Simulation summary

Ga7AlAs8 (F-43m), W_Ga, atomically ordered alloy, substitution at the 4a Wyckoff site, 4 neighbouring As atoms, average site–As distance 2.46 Å by r2SCAN meta-GGA → minimum W–As interatomic distance in charge state +1 2.46 Å, W dopant offset from the lattice site at q = +1 0.04 Å, minimum W–As interatomic distance in charge state -1 2.42 Å, W dopant offset from the lattice site at q = -1 0.00 Å